MEAM (force field) predicts that PdNi6 (space group R-3m) (remark: without LO-TO splitting) has a maximum zone-center phonon frequency (no LO-TO splitting) of 304 cm^-1.

PBEsol predicts that Zr2Pd2AlSb (space group I-42d) (remark: without LO-TO splitting) has a maximum zone-center phonon frequency (no LO-TO splitting) of 293 cm^-1.

PET-OMat-S (machine-learned potential) predicts that tetragonal Co5CrGa4 (space group P4/mmm) (remark: without LO-TO splitting) has a maximum zone-center phonon frequency (no LO-TO splitting) of 256 cm^-1.

PBEsol gives tetragonal CdMg2S5Zn2 (space group I-4m2) (remark: without LO-TO splitting) a maximum zone-center phonon frequency (no LO-TO splitting) of 408 cm^-1.

MACE-MPA-0 (machine-learned potential) gives CrCo5 (space group C2/m) (remark: without LO-TO splitting) a maximum zone-center phonon frequency (no LO-TO splitting) of 221 cm^-1.

SevenNet-l3i5 (machine-learned potential) predicts that orthorhombic Al6Co5Cu (space group Cmmm) (remark: without LO-TO splitting) has a maximum zone-center phonon frequency (no LO-TO splitting) of 355 cm^-1.

PBEsol predicts that monoclinic Ca2O8Ru3 (space group C2/m) (remark: doubtful; without LO-TO splitting) has a maximum zone-center phonon frequency (no LO-TO splitting) of 714 cm^-1.

PBEsol predicts that hexagonal AsHfMo (space group P-62m) (remark: without LO-TO splitting) has a maximum zone-center phonon frequency (no LO-TO splitting) of 303 cm^-1.

PBEsol predicts that tetragonal CuGe2PdSr (space group I-4m2) (remark: without LO-TO splitting) has a maximum zone-center phonon frequency (no LO-TO splitting) of 214 cm^-1.

PBEsol predicts that tetragonal Cd4FeOSe4 (space group I-4) (remark: without LO-TO splitting) has a maximum zone-center phonon frequency (no LO-TO splitting) of 388 cm^-1.

PET-OMAD-S (machine-learned potential) predicts that Mg3Y3Rh2Zn (space group P-62m) (remark: without LO-TO splitting) has a maximum zone-center phonon frequency (no LO-TO splitting) of 276 cm^-1.

EAM (force field) predicts that monoclinic AgAl5Co2Cu2 (space group Cm) (remark: doubtful: it relaxed to a cell whose proportions differ from the given one's by over 8%; without LO-TO splitting) has a maximum zone-center phonon frequency (no LO-TO splitting) of 323 cm^-1.

MACE-MPA-0 (machine-learned potential) gives orthorhombic LaO6Sc2Y (space group Pmn2_1) (remark: without LO-TO splitting) a maximum zone-center phonon frequency (no LO-TO splitting) of 625 cm^-1.

SevenNet-0 (machine-learned potential) gives Hf2TiIrO8 (space group Cmm2) (remark: without LO-TO splitting) a maximum zone-center phonon frequency (no LO-TO splitting) of 727 cm^-1.

rVV10 predicts that TaMn2S6 (space group C2/m) (remark: without LO-TO splitting) has a maximum zone-center phonon frequency (no LO-TO splitting) of 358 cm^-1.

PET-OMat-S (machine-learned potential) gives tetragonal MgSe3Y2 (space group I4/mmm) (remark: without LO-TO splitting) a maximum zone-center phonon frequency (no LO-TO splitting) of 233 cm^-1.